{"formula": "Mn2Fe3Al4", "sg": "P-3m1", "xc": "r2SCAN meta-GGA", "V/N [Å^3/atom]": 13.1}